Computed values

FeAlGe (space group I4mm), neutral germanium on the iron site (Ge_Fe), calculated in a cell of 27 atoms | r2SCAN meta-GGA | density of states N(E) averaged over approximately EF ± 0.4 eV 0.207 states/eV per atom | spin polarisation near the Fermi level 46.70 % | M_tot per cell 10.49 Bohr magnetons | maximum atom-resolved spin moment 1.579 Bohr magnetons
RbBS2 (space group R-3c), (11-20) slab, 7.9 Å slab | DFT (PBEsol) | ionisation energy 4.06 eV
YGaCu2O4 (space group Imm2) | SevenNet-l3i5 (machine-learned potential) | transverse elastic wave velocity in the polycrystal 2.759 km s⁻¹ | Debye temperature from elastic constants 388.5 K
Sb3Te2Se2 (space group C2/m) | OFR2 | computed energy band gap 0.00 eV
Ti3Pd5 (space group P4/mmm), Ni substituting for Ti (next to 9 Pd and 5 Ti), 1 in 12 | DFT (PBEsol) | density of states N(E) averaged over approximately EF ± 0.4 eV 0.699 states/eV per atom
MgIr2In (space group P4/mmm), neutral indium monovacancy (V_In), calculated in a cell of 32 atoms | DFT (PBEsol) | density of states N(E) averaged over approximately EF ± 0.4 eV 0.617 states/eV per atom
Hf2ZrTiSe8 (space group P2/m), ultrathin sheet, 2 ML | r²SCAN+D3(BJ) | ionisation energy 5.74 eV
Ga7Te10 (space group R32), zirconium replacing gallium (Zr_Ga) (site 1 of 3), 1 of 14 replaced | HSE06 hybrid DFT | M_tot per cell 1 Bohr magnetons | maximum atom-resolved spin moment 0.636 Bohr magnetons